Formula	Symmetry	Case	Functional	Remark	Result
FeNb2O6	C2/m	(001) surface, 6.0 Å film	HSE06	-	mean distance to the closest neighbouring atom 1.840 Å; slab thickness between the outermost nuclei 5.851 Å; closest atom–atom distance 1.764 Å
tetragonal AuTiZr2	#123	(110) surface, 4.4 Å thin film	r²SCAN	-	mean distance to the closest neighbouring atom 2.793 Å; slab thickness between the outermost nuclei 2.236 Å; closest atom–atom distance 2.730 Å
Nb6Mo5Ge	Immm	(001) surface, 13.5 Å film	r²SCAN	-	mean distance to the closest neighbouring atom 2.721 Å; slab thickness between the outermost nuclei 11.32 Å; closest atom–atom distance 2.628 Å
rhombohedral Ni2Co4Fe	#160	(11-20) surface, 4.9 Å thin film	PBEsol	-	mean distance to the closest neighbouring atom 2.357 Å; slab thickness between the outermost nuclei 3.771 Å; closest atom–atom distance 2.344 Å
orthorhombic Al2Au3	#62	(100) surface, 6.0 Å thin film	r²SCAN	-	mean distance to the closest neighbouring atom 2.508 Å; slab thickness between the outermost nuclei 4.493 Å; closest atom–atom distance 2.474 Å
monoclinic PdPtTeSe3	#7	(010) surface, 18.0 Å thin film	PBEsol	-	mean distance to the closest neighbouring atom 2.454 Å; slab thickness between the outermost nuclei 16.00 Å; closest atom–atom distance 2.372 Å
orthorhombic ordered Mg0.4Cd0.6Te	#44	(100) surface, 9.2 Å thin film	HSE06	-	mean distance to the closest neighbouring atom 2.767 Å; slab thickness between the outermost nuclei 7.388 Å; closest atom–atom distance 2.736 Å
FeMnBaP2	-	film, in (100) orientation,, t ≈ 8 Å, outermost Mn atoms replaced with V	PBEsol	-	mean distance to the closest neighbouring atom 2.411 Å; thickness between the outermost atoms 6.079 Å; substituent–host nearest-neighbor distance in the film 2.271 Å
MgCd2ZnSe4	P3m1	(11-20) surface, 10.5 Å film	HSE06	-	mean distance to the closest neighbouring atom 2.530 Å; slab thickness between the outermost nuclei 9.050 Å; closest atom–atom distance 2.372 Å
monoclinic SnSe5	#12	freestanding sheet, thickness of 4 layers	HSE06+D3	-	mean distance to the closest neighbouring atom 2.645 Å; thickness between the outermost atoms 21.90 Å; average spacing between neighboring layers 6.257 Å
trigonal InCr2Cl6	#162	(10-11) surface, 12.7 Å thin film	r²SCAN	-	mean distance to the closest neighbouring atom 2.421 Å; slab thickness between the outermost nuclei 11.54 Å; closest atom–atom distance 2.343 Å
monoclinic Ag5AuY6	#10	(001) surface, 7.6 Å thin film	r²SCAN	-	mean distance to the closest neighbouring atom 3.039 Å; slab thickness between the outermost nuclei 5.034 Å; closest atom–atom distance 2.975 Å
rhombohedral ordered In0.75Al0.25P	#166	(11-20) surface, 7.6 Å thin film	r²SCAN	-	mean distance to the closest neighbouring atom 2.531 Å; slab thickness between the outermost nuclei 6.538 Å; closest atom–atom distance 2.301 Å
cubic GaPdY2	#225	(110) surface, 12.4 Å thin film	r²SCAN	-	mean distance to the closest neighbouring atom 2.902 Å; slab thickness between the outermost nuclei 10.21 Å; closest atom–atom distance 2.797 Å
monoclinic BeCs2O2	#12	(010) surface, 8.8 Å thin film	HSE06	-	mean distance to the closest neighbouring atom 2.021 Å; slab thickness between the outermost nuclei 6.417 Å; closest atom–atom distance 1.509 Å
monoclinic Ga2Cs2As2O	#12	(110) surface, 11.4 Å thin film	HSE06	-	mean distance to the closest neighbouring atom 2.414 Å; slab thickness between the outermost nuclei 11.30 Å; closest atom–atom distance 1.819 Å
cubic CuMgP	#216	(110) surface, 6.1 Å thin film	HSE06	-	mean distance to the closest neighbouring atom 2.466 Å; slab thickness between the outermost nuclei 4.326 Å; closest atom–atom distance 2.407 Å
CoIr2Ge4	-	film, in (110) orientation,, film thickness ~10 Å, plane indexed on the ordered lattice, Si replacing the outermost Ge atoms	PBEsol	-	mean distance to the closest neighbouring atom 2.299 Å; thickness between the outermost atoms 8.602 Å; substituent–host nearest-neighbor distance in the film 2.187 Å
monoclinic ordered Tl2S0.5Se0.5	#12	(010) surface, 6.5 Å thin film	r²SCAN	-	mean distance to the closest neighbouring atom 2.867 Å; slab thickness between the outermost nuclei 4.266 Å; closest atom–atom distance 2.784 Å
YGeS	I4/mmm	(100) surface, 3.7 Å film	r²SCAN	-	mean distance to the closest neighbouring atom 2.528 Å; slab thickness between the outermost nuclei 3.224 Å; closest atom–atom distance 2.391 Å
MnCr2	-	film, in (0001) orientation,, approx. thickness: 12 Å, orientation: {111} (parent cubic basis), substitution: W for outermost Cr	PBEsol	-	mean distance to the closest neighbouring atom 2.398 Å; thickness between the outermost atoms 11.39 Å; substituent–host nearest-neighbor distance in the film 2.404 Å
HgZn4SeTe4	R3m	(11-20) surface, 8.6 Å film	HSE06	-	mean distance to the closest neighbouring atom 2.576 Å; slab thickness between the outermost nuclei 7.563 Å; closest atom–atom distance 2.401 Å
monoclinic Ga2In3AsSb4	#8	(010) surface, 6.7 Å thin film	r²SCAN	-	mean distance to the closest neighbouring atom 2.640 Å; slab thickness between the outermost nuclei 5.094 Å; closest atom–atom distance 2.419 Å
SrCuZn2Ga	Imm2	(010) surface, 8.5 Å film	r²SCAN	-	mean distance to the closest neighbouring atom 2.614 Å; slab thickness between the outermost nuclei 6.464 Å; closest atom–atom distance 2.420 Å
trigonal Ni3Pt2Co	#156	(11-20) surface, 6.6 Å thin film	PBEsol	-	mean distance to the closest neighbouring atom 2.424 Å; slab thickness between the outermost nuclei 5.314 Å; closest atom–atom distance 2.305 Å
MnCo4Al5	P4/mmm	(101) surface, 11.1 Å film	r²SCAN	doubtful	mean distance to the closest neighbouring atom 2.443 Å; slab thickness between the outermost nuclei 10.65 Å; closest atom–atom distance 2.355 Å
orthorhombic Fr2Se3	#36	(110) surface, 6.5 Å thin film	HSE06	-	mean distance to the closest neighbouring atom 2.846 Å; slab thickness between the outermost nuclei 5.435 Å; closest atom–atom distance 2.358 Å
tetragonal In4PtMg	#140	(100) surface, 10.3 Å thin film	PBEsol	-	mean distance to the closest neighbouring atom 2.768 Å; slab thickness between the outermost nuclei 8.990 Å; closest atom–atom distance 2.751 Å
trigonal In2Ag3Au3	#156	(11-20) surface, 5.9 Å thin film	PBEsol	-	mean distance to the closest neighbouring atom 2.745 Å; slab thickness between the outermost nuclei 5.333 Å; closest atom–atom distance 2.621 Å
hexagonal Ga3RuSr2	#194	(10-10) surface, 5.0 Å thin film	r²SCAN	-	mean distance to the closest neighbouring atom 2.775 Å; slab thickness between the outermost nuclei 3.652 Å; closest atom–atom distance 2.545 Å
Au3Ag8	-	(100) film, about 9 Å thick ({510} on the underlying cubic axes), with Cu for the outermost Ag	PBEsol	-	mean distance to the closest neighbouring atom 2.725 Å; thickness between the outermost atoms 7.426 Å; substituent–host nearest-neighbor distance in the film 2.525 Å
Sc3CoIn	P63/mmc	(10-10) surface, 17.7 Å film	r²SCAN	-	mean distance to the closest neighbouring atom 2.578 Å; slab thickness between the outermost nuclei 16.12 Å; closest atom–atom distance 2.337 Å